compound, system, theory, remark, ¹⁷O C_Q [MHz]
m-HfO2, "Al_Hf-N_O pair, charge +1, spin 1/2, on the O site with 3 Hf at a mean 2.08 Å, about C1 symmetry, nucleus: O with 3 Hf at 2.05 to 2.13 Å, 2.64 Å from the atom with the most spin", DD-PBE0 on HSE06 geometries, "this charge is never the stable one; the sign means little, as η is near 1", -0.65